Compound & Symmetry & Case & Method & Remark & Relative energy vs. the Pmmn polymorph [meV per atom] \\
\hline
tetragonal Hg$_2$STe & P4/mmm & - & MACE-MPA-0 (machine-learned potential) & - & 42.14 \\
spinel magnesium cobaltite & - & started as Fd-3m & PBEsol & doubtful: it includes the strain energy of another functional's geometry & -61.48 \\
cubic copper monotelluride (CuTe) & Fm$\bar{3}$m & - & MS2 & doubtful: it includes the strain energy of another functional's geometry & 77.62 \\
orthorhombic tantalum pentoxide (Ta$_2$O$_5$) & Cmmm & - & MACE-MPA-0 (machine-learned potential) & doubtful & -0.010 \\
HfZrO4 & I41/a & - & WC & doubtful: it includes the strain energy of another functional's geometry & 0.12 \\